Computed values

| formula | symmetry | theory | result | measured |
|---|---|---|---|---|
| Mo1 N2 Ti1 | Pmmn | r2SCAN | D$_{calc}$ 7.39 g/cm^3; E$_{hull}$ (compound itself excluded from the hull) 51 meV atom⁻¹; atomisation energy per atom 6.17 eV per atom; density of states at the Fermi energy 0.17 per eV per atom | - |
| TiS$_{3}$ (titanium trisulfide) | P2$_{1}$/m | r2SCAN+rVV10 | D$_{calc}$ 3.22 g/cm^3; E$_{hull}$ (compound itself excluded from the hull) -25 meV atom⁻¹; atomisation energy per atom 4.70 eV per atom | density 3.22 g/cm³ (pycnometry) |
| H9 Li2 Ni6 Rh1 | P$\bar{3}$m1 | r2SCAN | D$_{calc}$ 6.55 g/cm^3; E$_{hull}$ (compound itself excluded from the hull) 100 meV atom⁻¹; atomisation energy per atom 3.29 eV per atom; density of states at the Fermi energy 0.36 per eV per atom | - |
| Mo3 Nb2 Ta1 | P$\bar{3}$m1 | r2SCAN | D$_{calc}$ 10.87 g/cm^3; E$_{hull}$ (compound itself excluded from the hull) 3 meV atom⁻¹; atomisation energy per atom 6.44 eV per atom; density of states at the Fermi energy 0.54 per eV per atom | - |
| Cd1 Lu3 O1 | Pm$\bar{3}$m | r2SCAN | D$_{calc}$ 10.92 g/cm^3; E$_{hull}$ (compound itself excluded from the hull) 49 meV atom⁻¹; atomisation energy per atom 4.75 eV per atom; density of states at the Fermi energy 0.37 per eV per atom | - |
| O9 Pd1 V4 | P4/n | r2SCAN+U | D$_{calc}$ 4.94 g/cm^3 | - |
| P1 Sn2 Te2 Tl1 | P$\bar{3}$m1 | r2SCAN+rVV10 | D$_{calc}$ 7.07 g/cm^3; E$_{hull}$ (compound itself excluded from the hull) 67 meV atom⁻¹; atomisation energy per atom 3.13 eV per atom; density of states at the Fermi energy 0.36 per eV per atom | - |
| Ag1 Bi1 Se1 Te1 | R3m | PBEsol | D$_{calc}$ 8.40 g/cm^3; E$_{hull}$ (compound itself excluded from the hull) 32 meV atom⁻¹; density of states at the Fermi energy 0.04 per eV per atom | - |